1. Mg<sub>2</sub>Cs<sub>2</sub>PAs [P4mm, #99]: DFT (r2SCAN) mass density 3.858 g/cc, avg. NN distance r<sub>NN</sub> 2.991 Å, unit-cell edge length a 4.573 Å, c-axis length 8.652 Å, average Cs-site bond length (13 nearest neighbors) 3.879 Å